## HfO₂:Lu (Pca2₁, 6.25% cation-site substitution, 1.56% of O sites vacant for charge balance), (001) film with εxx = εyy = -2% in the film plane, one Hf₃₀Lu₂O₆₃ SQS supercell, homogeneous reversal, former spacer layers carrying the polarization afterwards and former polar layers acting as spacers
r2SCAN+rVV10 results
mean anion displacement between the two polarization states, relative to the cations: 0.568 Å
anion effective charge Z_eff averaged over its displacement: -2.02 e

## wurtzite ZnO doped with 8.33% Cd on the cation sites, (0001) thin film, in-plane biaxial strain +1%, one Zn₄₄Cd₄O₄₈ quasirandom supercell, homogeneous ferroelectric switching along the path through the planar h-BN-like configuration
r2SCAN+rVV10 results
mean anion displacement between the two polarization states, relative to the cations: 1.177 Å
anion effective charge Z_eff averaged over its displacement: -2.03 e

## polar orthorhombic (Pca21) HfO₂ with Ba on 6.25% of the cation sites and Nb on 12.5% of the cation sites, stress-free boundary conditions, one quasirandom Hf₂₆Nb₄Ba₂O₆₄ simulation cell, whole-cell polarization switching that swaps polar and spacer layers
r2SCAN+rVV10 results
mean anion displacement between the two polarization states, relative to the cations: 0.543 Å
anion effective charge Z_eff averaged over its displacement: -1.93 e